Computed values

crystal & symmetry & method & result \\
\hline
tetragonal La$_{2}$ScSb$_{3}$Te$_{2}$ & I4/mmm & a learned potential, which relaxed it where DFT didn't & volume V from ML-potential-only geometry optimization 29.46 Å3/atom; ΔE$_{f}$ (MLIP-only relaxation) -1.313 eV per atom; energy above the convex hull after relaxation with a machine-learned potential alone 58 meV per atom \\
CdSbAsO6 & P312 & a calculation of effective masses (r²SCAN on HSE06's structure, without spin-orbit coupling) & avg. m$_{h}$* 4.74 m₀; m*$_{DOS}$,e 0.28 m₀; electron effective mass in the lightest direction 0.26 m₀; largest principal value of the conduction-band effective mass tensor 0.32 m₀; CB to CB+1 separation ΔE at the CBM k-point 3.76 eV; density of states effective mass of holes m$_{dh}$ 8.68 m₀ \\